{"formula": "ZnGa2SiSb4", "sg": "I-42m", "xc": "r2SCAN+rVV10", "formation energy per atom [eV/atom]": -0.10}
{"formula": "Tl2AlTa2VO10", "sg": "Pna2_1", "xc": "r²SCAN", "net magnetization [μB per atom]": 0.00}
{"formula": "Y2O2Se", "sg": "P6_3/mmc", "xc": "r2SCAN+rVV10", "mean atomic volume [Å³/atom]": 17.2}
{"formula": "Na3Li2SbO5", "sg": "C2/m", "xc": "r²SCAN", "CB to CB+1 separation ΔE at the CBM k-point [eV]": 2.49, "minimum splitting between the top two valence bands near the VBM [eV]": 0.00, "lowest hole effective mass in any crystal direction [m_e]": 2.24, "largest principal effective mass of holes [m_e]": 28.24, "abs(Ev↑ − Ev↓) [eV]": 0.00, "energy separation between the highest and second-highest valence bands at the VBM k-point [eV]": 0.17}
{"formula": "La3Rh6Ir3SiB5", "sg": "P-62m", "xc": "r²SCAN", "net magnetization [μB per atom]": 0.00}
{"formula": "Mo4C15O4N3Cl8", "sg": "Amm2", "xc": "r2SCAN+rVV10", "mass per unit volume [g/cc]": 3.34, "ΔE vs. competing phases [meV atom⁻¹]": 99, "cohesive energy [eV/atom]": 5.81, "DOS at EF [per eV per atom]": 0.24}
{"formula": "TaRu3B", "sg": "Pm-3m", "xc": "Meep, on r2SCAN", "wire-grid PER at 365 nm [dB]": 41.4, "TM transmittance of the wire-grid polarizer at 365 nm [%]": 66}
{"formula": "NaLi2BaYCd2Sb4", "sg": "P21/m", "case": "element: Li, temperature: 600, vacancies: 2", "xc": "PET-MAD, by classical dynamics", "log₁₀ Dtr of Li (or upper bound) at 600 K for a vacancy fraction of 2% on its sublattice (universal-potential MD) [cm²/s]": -6.26, "base-10 logarithm of the lithium ion conductivity (or its upper limit) at 600 K with 2% vacancies on the lithium sublattice from molecular dynamics using a universal machine-learning potential [S/cm]": -1.82}
{"formula": "Ga3Si2As3 (02-21) surface", "sg": "R3m", "xc": "r²SCAN", "remark": "may be polar", "specific surface energy [J m-2]": 0.94}
{"formula": "Pb2ZrGeO6", "sg": "R3m", "xc": "r²SCAN", "mean atomic volume [Å³/atom]": 12.8}
{"formula": "Sc2Te3", "sg": "Fddd", "xc": "HSE", "formation energy per atom [eV/atom]": -1.45}
{"formula": "HgGe4Te5", "sg": "P3m1", "case": "(01-12) surface", "xc": "r2SCAN+rVV10", "specific surface energy [J m-2]": 0.40}
{"formula": "Mg4Zr", "sg": "P-6m2", "xc": "r²SCAN", "formation energy per atom [eV/atom]": 0.02}
{"formula": "NiRuBe2", "sg": "Fm-3m", "case": "spin-orbit: if heavy", "xc": "linear response in r2SCAN", "dimensionless e-ph coupling constant": 0.49}
{"formula": "LiPt4InBi3", "sg": "P-6m2", "xc": "r²SCAN", "shear elastic modulus [GPa]": 32, "modulus of elasticity in tension [GPa]": 88}
{"formula": "Hg2WO4", "sg": "C2/c", "xc": "r2SCAN with independent particles and HSE06's gap, where absorption reaches 1 per μm", "remark": "by direct transitions alone, 0.24 eV above the indirect gap", "absorption onset (α = 1 μm⁻¹) [eV]": 3.50}